First-principles data

[r2SCAN] Hf₂TiC₂ (C2/m, No. 12): volumetric mass density = 10.16 g cm⁻³, energy above the lowest-energy combination of other phases = 50 meV atom⁻¹, E_coh per atom = 7.40 eV atom⁻¹, Fermi-level density of states = 0.33 per eV per atom